A (111) slab of Bi2 Cu1 Nd1 (P4/nmm, no. 129) was studied in r2SCAN+rVV10, where its surface energy equals 0.8 J/m2.

A (150) slab of Mn1 Si2 Sm1 (Cmcm, no. 63) was studied in r²SCAN, where its work function equals 3.8 eV.

cubic CsLiMoO4 was studied in r2SCAN+rVV10, where its bulk modulus equals 39 GPa.

The (001) surface of Pb2BeSi2O7 (P-421m) was studied in the study of adsorption in HSE06 (starting from r2SCAN's structures), where its adsorption energy of H2O by HSE06 equals -0.45 eV.

Within r²SCAN, Zr15WN16 (Cmmm) is found to have a formation energy of -1.8 eV/atom.

Within r²SCAN, a (210) slab of Al1 Co8 Fe7 (Pm-3m, no. 221) is found to have a surface energy of 2.9 J/m2.

B2 Ca1 O4 (I-4, no. 82) was studied in HSE06, where its magnetic moment equals 0.0 μB/atom.

A (001) slab of Lu1 Ni8 Pd10 Sc1 Ti4 (P4/mmm, no. 123) (non-spin-polarized) was studied in r²SCAN, where its surface energy equals 2.0 J/m2.

Within r²SCAN, C4 In3 Zr6 (P6_3/mmc, no. 194) is found to have a formation energy of -0.8 eV/atom.

Within r²SCAN, F1 O35 Pb12 Tc1 Ti11 (P4mm, no. 99) is found to have a volume of 13 Å³/atom.

B13 Li3 N14 (Pm, no. 6) was studied in r2SCAN+rVV10, where its volume equals 9 Å³/atom.

Within r2SCAN+rVV10, a (100) slab of F2 Li1 Nb1 O2 (P2_1/c, no. 14) is found to have a semilocal electron affinity of 4.38 eV and a semilocal ionisation energy of 8.40 eV.

Within r2SCAN+rVV10, Ac2 N3 Os1 (Immm, no. 71) is found to have a bulk modulus of 159 GPa.

K3Cu2Au11 (P21/m) was studied in r²SCAN, where its volume equals 21 Å³/atom.

A (10-10) slab of Bi1 Te2 (P-3m1, no. 164) was studied in r2SCAN+rVV10, where its surface energy equals 0.2 J/m2.

LiSr2Co8Al6Si2 (P4/mmm) was studied in r²SCAN, where its density equals 4.95 g/cm³, its energy above competing phases equals 33 meV/atom, its cohesive energy equals 4.33 eV/atom and its states at Fermi level equals 0.26 per eV per atom.

Ca7 Cu16 Ni1 O32 (P2, no. 3) was studied in r2SCAN+U (remark: the magnetic order is undecided), where its magnetic moment equals 0.0 μB/atom.

BiSn5Se6 (Amm2) was studied in rev-vdW-DF2, where its density equals 6.54 g/cm³, its energy above competing phases equals 40 meV/atom and its states at Fermi level equals 0.29 per eV per atom.

The (001) surface of TaNi7P2 (I4/mmm) was studied in RPBE, where its adsorption energy of H by RPBE equals -0.52 eV, its adsorption energy of S by RPBE equals -1.61 eV and its adsorption energy of H less that of S by RPBE equals 1.09 eV.

Ba1 Cs1 Ge4 Sr2 (Cmm2, no. 35) was studied in r²SCAN, where its calculated band gap equals 0.0 eV.

Dy1 Ge2 Rh2 (I4/mmm, no. 139) was studied in r²SCAN, where its volume equals 17 Å³/atom.

The (001) surface of BaYGe (Pnma) was studied in r²SCAN, where its work function equals 2.2 eV.

Within r²SCAN, FePtGa (P63/mmc) is found to have a magnetic moment of 1.0 μB/atom.

In1 Mg11 S8 Se4 (P1, no. 1) was studied in r2SCANh, where its volume equals 24 Å³/atom.

Within r²SCAN, Co1 In2 (Fddd, no. 70) (remark: the magnetic order is undecided) is found to have a magnetic moment of 0.0 μB/atom.

Within r2SCAN+rVV10, Be3 Cd1 S4 (I-42m, no. 121) is found to have a volume of 17 Å³/atom.

Na3Li(C2O4)2 (P1) was studied in r2SCAN+rVV10, where its bulk modulus equals 41 GPa.

Al4 C7 Zr4 (P-3m1, no. 164) was studied in r²SCAN, where its bulk modulus equals 203 GPa.

The (001) surface of Ag10Si4O13 (P-1) was studied in r²SCAN, where its surface energy equals 0.5 J/m2.

C5 Sc4 Ta2 (P1, no. 1) was studied in r²SCAN, where its volume equals 13 Å³/atom.

Within RPA, on RPBE's structures, a (001) slab of Ga1 N1 Ti3 (Cmcm, no. 63) is found to have an adsorption energy of CO in the RPA of -2.26 eV.

Within r²SCAN, Mg4ThN4 (I4/m) is found to have a bulk modulus of 139 GPa.